At the rSCAN level, tetragonal ordered PtAl₀.₅Ga₀.₅ (space group P4/mmm) (remark: doubtful: it includes the strain energy of another functional's geometry) shows a PtAl–PtGa mixing energy (Pm3̄m endmembers as reference) of 11.44 meV atom⁻¹.